With r²SCAN + T-matrix and Boltzmann transport, we obtain for a Mn dopant on a Zn site (Mn<sub>Zn</sub>) in B4 ZnO (charge state +1, 4 unpaired electrons, free-carrier scattering neglected, defect concentration 1 × 10²⁰ cm⁻³, directionally averaged) (remark: this method missed its lab check on dopants that give free carriers; the defect's scattering is probably a little low; leaves out scattering by the defect's spin or reorientation) a relative reduction in κ<sub>ph</sub> (300 K) of 24 % and an excess thermal resistivity at room temperature of 6.7 m K/kW.
Calculations on interstitial W in MgZn3Se4 (space group P-43m) (an ordered alloy) with HSE yield a shortest W–Se bond length, q = +3 of 2.69 Å, a shortest W–Zn bond length, q = +2 of 2.62 Å, a shortest W–Zn bond length, q = +1 of 2.61 Å and a shortest W–Zn bond length, q = 0 of 2.51 Å.
With DFT-LDA, we obtain for vacancy-compensated P21/c HfO<sub>2</sub> with 6.25 cation% Y and 1.56% of the O sites empty (dopants filling adjacent cation layers in sequence, layer normal along c of the polar phase) (supercell of Hf<sub>30</sub>Y<sub>2</sub>O<sub>63</sub>, σ<sub>ij</sub> = 0 for all components) (remark: not checked against measurements) an energy difference from the polar Pca2_1 phase, E − E(Pca2_1) of -39.3 meV per formula unit.
With harmonic transition-state theory on rev-vdW-DF2, we obtain for CHCCHCHCHC* dissociation to CHCHCHC* and CHC* on the mixed Ni/Si termination of NiSi(010) (b < a < c setting) (remark: this method missed its lab check on barriers; the surface itself rearranges; a much lower path may exist) a log10 k<sub>f</sub>(200 °C) in s⁻¹ of -8.5, a log10 k<sub>f</sub>(300 °C) in s⁻¹ of -4.7, a log10 k<sub>f</sub>(400 °C) in s⁻¹ of -2.0 and a log10 of the reverse rate constant in s⁻¹ at 300 °C, per site at unit coverages of 0.1.
With HISS, we obtain for the vacancy-H pair (V<sub>Si</sub>–H<sub>i</sub>) in beta-Si<sub>3</sub>N<sub>4</sub> (space group #176) (total spin moment of 1 μB in the -2 charge state and 0 μB in the -3 charge state) (remark: one charge is never the lowest (negative U)) a mass-weighted displacement ΔQ between charge states -2 and -3 of 1.28 amu^½ Å and a largest atomic displacement between the -2 and -3 charge states of 0.13 Å.
With LAK with a full core hole on r²SCAN geometries, we obtain for an O atom (of a hydroxyl; neighbours Ga at 1.97 Å (which has 4 O), In at 2.14 Å (5 O), Zn at 2.47 Å (4 O); H at 0.981 Å; 0.98 Å from the defect) at interstitial H (charge +1; as a hydroxyl; nearest metals Ga at 2.4 Å, In at 2.7 Å, Zn at 2.9 Å, In at 2.9 Å and Zn at 3.2 Å) in reduced-density amorphous InGaZnO<sub>4</sub> (ρ = 4.75 g cm⁻³) (remark: such values missed their lab check; a learned potential made the glass) a defect-induced shift of the same atom's O K-edge onset of 2.63 eV and a defect-induced shift of the same atom's O K-edge absorption centroid of 0.90 eV.
With r²SCAN+rVV10, we obtain for antipolar orthorhombic (Pbca) Hf0.5Zr0.5O2 with Al on 6.25% of the cation sites and Ta on 6.25% of the cation sites (clamped to the polar phase's (001) plane at +2% biaxial strain, in its own lowest orientation, one quasi-random Hf14Zr14Al2Ta2O64 cell) an ECN of Ta of 6.7, an average first-shell bond length of Ta of 2.056 Å, an ECN of O of 3.3 and an average first-shell bond length of O of 2.128 Å.
With HISS, we obtain for a vacant Si site near the boundary between HfSiO<sub>4</sub> and a Si(001) substrate (Si side of interface 1 (upper Si(001) face adjoining HfSiO<sub>4</sub>), depth 8.6 Å, site with 4 Si neighbors) (remark: one site in one model; the defect moves or rebonds away from this site; not converged with the cell's size; the same calculation in HSE06 missed its lab check) a 0/-1 CTL with respect to the VBM of Si of 0.82 eV and a -1/-2 CTL with respect to the VBM of Si of 1.41 eV.
Calculations on the first transition state in the aqueous cleavage of the Si-O bond of SiF3-OAl(OH)3⁻ (a cluster model of a silicate of Al) by water (helped by H3PO4) (3 further explicit waters, etchant at 1 mol/L, associative path; at this point: Si-O forms and H transfer) with ωB97M-V/SMD//B3LYP-D4 yield a Wiberg bond order between the central Si and the leaving O of 0.90, an IAO charge on the central Si atom of 2.02 e, a q<sub>IAO</sub>(leaving O) of -1.06 e and a Wiberg bond index of the forming Si–O bond of 0.26.
With binary-encounter-Bethe (BEB) theory on G0W0 levels//ωB97X-D3(BJ), we obtain for gaseous tBuOH (name: tert-butanol) (remark: this method missed its lab check) a peak total electron-impact ionisation cross-section of 13.5 Å².
Calculations on N on O's site in anatase TiO2 (space group I41/amd) (net spin 2 μB at charge +3 and 1 μB at charge +2, in a metastable form at charge +3) with DD-r²SCAN (remark: one charge is never the lowest (negative U); one vibration describes it poorly; such barriers missed their lab check, and real ones can be far lower) yield a classical activation energy for electron capture at charge +3, from the CC diagram of 0.25 eV and a Marcus barrier height for electron trapping at the defect with charge +3 of 0.13 eV.
Calculations on the O<sub>3</sub>/TaC(100) adsorption system with a bare substrate (coverage 0.78 per nm², reacted: split into O (on Ta) and O2 (on Ta), 1 O-O bond opened) with rev-vdW-DF2 (remark: the same calculation in r2SCAN+rVV10 missed its lab check; other products may be lower) yield an adsorption energy of the reacted state relative to the gas-phase molecule (negative if exothermic) of -7.32 eV.